formula & system & method & remark & net Bader charge of the zinc atom in the ground state [e] & Bader charge on Zn in the core-hole state, including the charge of the hole [e] \\
\hline
fluorinated wurtzite ZnO(10-10), with 11.9 F per nm² & surface Zn atom (bonded to H, 2 F and 2 O; 0.9 Å below the adsorbate-free surface's top heavy atom) beside reacted B2H6 (rearranged), coverage 0.75 per nm² & r²SCAN on r²SCAN+rVV10 geometries & the surface is metastable, as it has a lower form; other products may be lower & 1.34 & 1.89 \\